First-principles data

When monoclinic GeSSe (P2<sub>1</sub>/m) is calculated with DFT (PBEsol) (remark: doubtful), the density of states within about 0.2 eV of the Fermi energy is 0.134 states/eV per atom. When monoclinic Na<sub>4</sub>RuPtSb<sub>4</sub> (C2/m) (+2.25% strain along [010], no Poisson relaxation) is calculated with BLYP, the density of states within about 0.2 eV of the Fermi energy is 0.475 states/eV per atom. We ran optB88-vdW on ZrTi3Si4 (Pm) (+5.4% shear strain between [100] and [010]) and found that its density of states within about 0.2 eV of the Fermi energy is 0.325 states/eV per atom. We ran r2SCAN meta-GGA on tetragonal Ni<sub>2</sub>InBi (P4mm) (P = 16 GPa) and found that its density of states within about 0.2 eV of the Fermi energy is 0.362 states/eV per atom and its mean Fermi speed is 6.046 10⁵ m/s. We ran r2SCAN+D3(BJ) on orthorhombic AgNS<sub>2</sub> (Imm2) (remark: doubtful) and found that its density of states within about 0.2 eV of the Fermi energy is 0.397 states/eV per atom. We ran WC on orthorhombic Hf<sub>2</sub>AlTiC<sub>4</sub> (Pmmm) and found that its density of states within about 0.2 eV of the Fermi energy is 0.320 states/eV per atom. We ran DFT (PBE) on orthorhombic NbW<sub>2</sub>Mo<sub>2</sub> (Fmmm) (-1% equibiaxial strain in (100)) and found that its density of states within about 0.2 eV of the Fermi energy is 0.489 states/eV per atom. We ran RPBE on rock-salt HfN (Fm-3m) and found that its density of states within about 0.2 eV of the Fermi energy is 0.303 states/eV per atom and its mean Fermi speed is 10.88 10⁵ m/s. When orthorhombic Mn<sub>2</sub>Fe<sub>2</sub>N (Cmmm) is calculated with DFT (PBE) (remark: doubtful), the density of states within about 0.2 eV of the Fermi energy is 0.991 states/eV per atom and the spin polarization around the Fermi energy is -0.16 %. We ran rVV10 on orthorhombic ordered W<sub>0.5</sub>Mo<sub>0.5</sub>S<sub>3</sub> (Amm2) (+4.5% biaxial strain in (001), no Poisson relaxation) (remark: doubtful) and found that its density of states within about 0.2 eV of the Fermi energy is 0.278 states/eV per atom. We ran rVV10 on rhombohedral AuInSeTe (R3m) ([0001] axis strained uniaxially by +0.8%) and found that its density of states within about 0.2 eV of the Fermi energy is 0.256 states/eV per atom and its mean Fermi speed is 4.299 10⁵ m/s. When monoclinic Cd<sub>2</sub>SbPTe<sub>6</sub> (Cm) is calculated with DFT-LDA, the density of states within about 0.2 eV of the Fermi energy is 0.389 states/eV per atom.